DFT results

* calcium lead titanium oxide CaPbTi2O6 (Amm2), Ti_Ca^{×}, 40-atom simulation cell: OFR2 (remark: doubtful: the moment doesn't fit the electron count, so bands are partly filled on this k-mesh) net μ_spin per cell 1.333 Bohr magnetons, largest local spin magnetic moment μ_spin 0.929 Bohr magnetons
* barium copper oxide Ba2Cu3O5 (Immm): DFT (PBEsol) (remark: without LO-TO splitting) highest-frequency Γ mode without LO–TO splitting 524 cm⁻¹
* CaPd2Sn (Pna21): r2SCAN meta-GGA unit-cell edge length a 7.546 Å, lattice parameter b 6.233 Å, c 7.159 Å, D_calc 7.331 g/cm³, ⟨dNN⟩ 2.742 Å, minimum atomic pair distance r_min 2.650 Å
* intermetallic Ga2Sn2Bi (I4/mmm): DFT (PBEsol) density of states within about 0.4 eV of the Fermi energy 0.527 states/eV per atom
* BrNaO2 (P2_1/c), (010) facet, 11.3 Å thick film: r²SCAN+SOC ionization potential (IP) 4.71 eV
* CoPdCuSn (P3m1): HSE12s density of states within about 0.4 eV of the Fermi energy 0.404 states/eV per atom
* CF2Sc2 (P-3m1), Si_C, x_Si = 12.5%: HSE06+D3 unit-cell edge length a 3.339 Å, c 6.604 Å, mean dopant-site bond length (CN = 6) 2.484 Å, relative change in volume per atom 1.147 %
* intermetallic Be2Hf (P6/mmm), Ga_Be, 1-in-24 replacement: PET-MAD-S 1.6 (machine-learned potential) energy of substitution -1.02 eV
* hafnium indium nitride Hf4InN (P2/m), Sn_Hf (site 3 of 5), x_Sn = 6.25%: DFT (PBEsol) (remark: doubtful: the average over energy may be far from the value at the Fermi level itself, and can even change the other way) density of states within about 0.4 eV of the Fermi energy 0.603 states/eV per atom
* NbVMo6 (P4/mmm), Re substituting for Mo (site 2 of 3), 1 in 24: OFR2 (remark: doubtful: it includes the strain energy of another functional's geometry) energy of substitution -0.26 eV
* intermetallic HfPd2Sn, (110) slab, approximately 9 Å thick, with Zr on the outermost Hf sites: r2SCAN meta-GGA density of states within about 0.2 eV of the Fermi energy 0.586 states/eV per atom
* BaTiO3 (C2/c), (001) surface, 8.9 Å film: HSE06 hybrid DFT ⟨dNN⟩ 1.941 Å, geometric slab thickness excluding atomic radii 7.985 Å, minimum atomic pair distance r_min 1.729 Å
* FeCoHfSi2 (I-4m2): HSE06 hybrid DFT (remark: doubtful: it includes the strain energy of another functional's geometry) formation enthalpy -0.42 eV per atom
* anti-Ruddlesden–Popper Bi2Ca4O, V_Ca^{×} (10-fold site), 35-atom simulation cell: DFT (PBEsol) (remark: doubtful) net μ_spin per cell 0.357 Bohr magnetons, largest local spin magnetic moment μ_spin 0.030 Bohr magnetons
* zirconium selenide Zr3Se2 (I4/mmm), (100) facet, 5.5 Å thick film: PET-MAD-S 1.6 (machine-learned potential) surface energy 1.62 J m⁻²
* potassium calcium bromide K2CaBr4 (C2/m): PET-OMat-S (machine-learned potential) formation enthalpy -2.00 eV per atom